{"formula": "dititanium nitride", "sg": "No. 136", "case": "chlorine trapped by the titanium vacancy", "xc": "PBEsol on rescaled r²SCAN geometries", "remark": "not checked against measurements; the lowest interstitial has a host atom off its site, which may take a high barrier to reach; in the undisturbed crystal it would dissolve less, bind to vacancies more strongly and perhaps move faster", "base-10 logarithm of the number of vacancies per host atom needed to bind half of the chlorine atoms at 100 °C": -32.9, "base-10 logarithm of the number of vacancies per host atom needed to bind half of the chlorine atoms at 400 °C": -18.3, "base-10 logarithm of the number of vacancies per host atom needed to bind half of the chlorine atoms at 800 °C": -11.6}
{"formula": "Ti2AlC", "sg": "P63/mmc", "case": "Cl trapped at a vacancy of Al", "xc": "r²SCAN+rVV10 on rescaled r²SCAN geometries", "remark": "not checked against measurements", "base-10 logarithm of the number of vacancies per host atom needed to bind half of the chlorine atoms at 100 °C": -51.8, "base-10 logarithm of the number of vacancies per host atom needed to bind half of the chlorine atoms at 400 °C": -29.4, "base-10 logarithm of the number of vacancies per host atom needed to bind half of the chlorine atoms at 800 °C": -19.0}
{"formula": "zirconium diboride", "sg": "No. 191", "case": "chlorine trapped by the boron vacancy", "xc": "RPBE on rescaled r²SCAN geometries", "remark": "not checked against measurements", "base-10 logarithm of the number of vacancies per host atom needed to bind half of the chlorine atoms at 100 °C": -84.4, "base-10 logarithm of the number of vacancies per host atom needed to bind half of the chlorine atoms at 400 °C": -47.1, "base-10 logarithm of the number of vacancies per host atom needed to bind half of the chlorine atoms at 800 °C": -29.9}